DFT results

| crystal | symmetry | case | functional | remark | ground-state q_Bader(Zr) [e] | Δq_Bader(Zr) relative to the pristine bulk [e] |
|---|---|---|---|---|---|---|
| monoclinic ZrO2 | P21/c | Y on Zr's site next to a vacancy of O, charge -1, on the O site with 3 Zr at 2.05 to 2.16 Å, atom: Zr with 6 O at 2.05 to 2.31 Å, 2.0 Å from the defect | r²SCAN | the vacancy's electrons may be shared out unevenly | 2.12 | -0.54 |